First-principles data

- Pb2BiIn3S8 (No. 12): r2SCAN, of the electrons alone, at long wavelengths birefringence Δn 0.266, refractive index (RI) 3.070